Computed values

PdSn (Pnma), at 300 K / r²SCAN / third-order anharmonic force in classically sampled thermal configurations as a percent of the harmonic force: 23 / percentage of the inverse lifetime of heat-carrying phonons due to four-phonon collisions: 8 / Wigner coherence term as a percentage of total κ_L: 5
Ca3MoO6 (#148), absolute temperature 300 K / r²SCAN / third-order anharmonic force in classically sampled thermal configurations as a percent of the harmonic force: 16 / percentage of the inverse lifetime of heat-carrying phonons due to four-phonon collisions: 3 / Wigner coherence term as a percentage of total κ_L: 8